## NbMnN in I41md, No. 109
PET-OMat-S (machine-learned potential) results
remark: doubtful: it relaxed to a cell whose proportions differ from the given one's by over 8%
second-order elastic constant C44: 54.37 GPa

## Nb4NiSn in P4/mcc
SevenNet-0 (machine-learned potential) results
second-order elastic constant C44: 42.78 GPa
highest Γ-point phonon frequency of the simulation cell: 283.8 cm-1
isotropic Poisson ratio (VRH): 0.422

## MnFeCo in I4mm, No. 107
MACE-MPA-0 (machine-learned potential) results
second-order elastic constant C44: 126.7 GPa
isotropic Poisson ratio (VRH): 0.214

## cadmium zirconate in R3c, No. 161
MACE-MPA-0 (machine-learned potential) results
second-order elastic constant C44: 60.00 GPa
isotropic Poisson ratio (VRH): 0.335
longitudinal sound speed in the polycrystalline material: 6.211 km/s
polycrystalline shear wave velocity: 3.096 km/s
Θ_D (elastic): 434.2 K

## ScGaO3 in R3c, No. 161
r2SCAN results
second-order elastic constant C44: 79.39 GPa
isotropic Poisson ratio (VRH): 0.312
longitudinal sound speed in the polycrystalline material: 7.743 km/s
polycrystalline shear wave velocity: 4.050 km/s
Θ_D (elastic): 614.0 K

## In2Ga2SSe3 in P3m1, No. 156
SevenNet-l3i5+D3(BJ) (machine-learned potential) results
second-order elastic constant C44: 6.42 GPa

## ZrTiCu2 in P4/mmm, No. 123
EAM (force field) results
second-order elastic constant C44: 74.30 GPa
isotropic Poisson ratio (VRH): 0.345

## Sn8Sb4BrCl3 in R-3m, No. 166
MACE-MPA-0 (machine-learned potential) results
second-order elastic constant C44: 8.71 GPa
highest Γ-point phonon frequency of the simulation cell: 110.8 cm-1
ΔE_mix vs. R-3m Sn2SbCl and R-3m Sn2SbBr: 1.090 meV/atom

## rh-indium oxide
PBE results
second-order elastic constant C44: 55.49 GPa
isotropic Poisson ratio (VRH): 0.326
longitudinal sound speed in the polycrystalline material: 5.738 km/s
polycrystalline shear wave velocity: 2.918 km/s
Θ_D (elastic): 411.5 K

## In3P2Sb in P3m1, No. 156
PBEsol results
remark: doubtful
second-order elastic constant C44: 22.55 GPa
isotropic Poisson ratio (VRH): 0.324
estimated Vickers hardness (empirical correlation): 3.339 GPa
longitudinal sound speed in the polycrystalline material: 4.058 km/s
polycrystalline shear wave velocity: 2.069 km/s
Θ_D (elastic): 226.5 K

## Sc4Zr2TiO12 in R-3, No. 148
SevenNet-0+D3(BJ) (machine-learned potential) results
second-order elastic constant C44: 105.4 GPa
highest Γ-point phonon frequency of the simulation cell: 718.6 cm-1
ΔE_mix vs. R-3 Sc4Ti3O12 and R-3 Sc4Zr3O12: 18.29 meV/atom

## ZrTaAlC in P-3m1, No. 164
PET-OMAD-S (machine-learned potential) results
second-order elastic constant C44: 108.9 GPa
isotropic Poisson ratio (VRH): 0.233

## ThRu3B2 in P6/mmm, No. 191
PET-MAD-S 1.6 (machine-learned potential) results
second-order elastic constant C44: 95.25 GPa
isotropic Poisson ratio (VRH): 0.281
longitudinal sound speed in the polycrystalline material: 5.748 km/s
polycrystalline shear wave velocity: 3.173 km/s
Θ_D (elastic): 441.8 K

## Ga4Al3BN4As4 in P3m1, No. 156
PET-OMat-S (machine-learned potential) results
second-order elastic constant C44: 49.10 GPa
highest Γ-point phonon frequency of the simulation cell: 812.0 cm-1
ΔE_mix vs. P3m1 GaAlNAs and P3m1 GaBNAs: 29.02 meV/atom

## Bi3GaO6 in R3
SevenNet-0 (machine-learned potential) results
second-order elastic constant C44: 21.76 GPa
highest Γ-point phonon frequency of the simulation cell: 553.0 cm-1
isotropic Poisson ratio (VRH): 0.395
longitudinal sound speed in the polycrystalline material: 3.425 km/s
polycrystalline shear wave velocity: 1.426 km/s
Θ_D (elastic): 195.0 K

## SrAgNiAs2 in I-4m2, No. 119
PET-OMat-S (machine-learned potential) results
second-order elastic constant C44: 22.87 GPa